{"compound": "Si(100)(2×1) with two I atoms per dimer (one on each Si)", "system": "etch step (*Si)2(*SiI)SiI + HF(g) → (*Si)2SiIF + *SiHI (HF breaking the Si-Si dimer bond), in-plane cell area of 1.18 nm²", "method": "HSE06-D3(BJ)//r²SCAN+rVV10", "remark": "includes the strain of a crowded layer; its k-points omit Γ, so the gap may be too wide", "theoretical pre-reaction bandgap of the thin slab with surface states [eV]": 1.84, "slab HOMO energy vs. vacuum before the reaction step [eV]": -5.86, "lowest unoccupied orbital energy of the initial slab on the absolute vacuum scale [eV]": -4.01, "theoretical HOMO–LUMO gap of the thin slab at the transition state, including surface states [eV]": 1.88, "theoretical electronic band gap of the product-adsorbed thin slab, with surface states included [eV]": 1.88}
{"compound": "β-Si3N4(0001) terminated with 6.0 NH2 and 6.0 NH groups per nm²", "system": "reaction Al-N-H* + Si2Cl6 → Al-N-Si(SiCl3)Cl2* + HCl (next cycle's ligand exchange; following N-H* + AlMe3 → N-AlMe2* + CH4 and then N-AlMe2* + NH3 → N-AlMe(NH2)* + CH4 and then N-AlMe(NH2)* + NH3 → N-Al(NH2)2* + CH4; the grafted Al is bonded to one N and two NH2 of the surface; SiCl3 = trichlorosilyl), simulation cell of area 1.50 nm²", "method": "HSE06-D3(BJ)//r²SCAN+rVV10", "theoretical pre-reaction bandgap of the thin slab with surface states included [eV]": 4.17, "slab HOMO energy vs. vacuum before reaction [eV]": -5.02, "position of the initial slab's lowest empty electronic state relative to E_vac [eV]": -0.85, "theoretical energy gap of the reacted thin slab including surface states once any gaseous product has left [eV]": 4.49, "position of the slab's highest filled level on the vacuum scale following the reaction and release of any volatile product [eV]": -5.85, "energy of the slab's lowest unoccupied state relative to the vacuum level after reaction and removal of any gas-phase product [eV]": -1.36}